[N12] La4N2Se3 (space group C2/c, #15), Sb on the Se site (Sb_Se) (14-fold site), 1 in 12 (remark: doubtful: it includes the strain energy of another functional's geometry): substitution energy = 3.26 eV
[HSE06] Sc2C3N6 (space group R32): C44 = 32.35 GPa, Poisson's ratio (Voigt–Reuss–Hill average) = 0.338, polycrystalline P-wave velocity = 7.905 km/s, polycrystalline transverse sound velocity = 3.907 km/s, Debye temperature from elastic constants = 546.1 K
[r2SCAN] Pb4SnSe5(110) slab (space group C2/m, #12), 8.1 Å film: electron affinity (EA) = 3.58 eV
[HSE06] Ca2Zn3Al (space group Cm): calculated band gap = 0.00 eV